First-principles data

Formula & Space group & Method & Remark & Enthalpy of mixing ΔH$_{mix}$ from the R3m end members GeSi$_2$N$_4$ and HfSi$_2$N$_4$ [meV per atom] \\
\hline
HfGeSi$_4$N$_8$ & R3m & B3LYP & doubtful: it includes the strain energy of another functional's geometry & 35.91 \\